When CdHgGeSiP4 (space group I-4) is calculated with GW (G0W0@HSE06), the calculated electronic band gap is 1.96 eV.
We ran revTPSS on AlB2As2Sb (space group P3m1) and found that its calculated electronic band gap is 0.36 eV.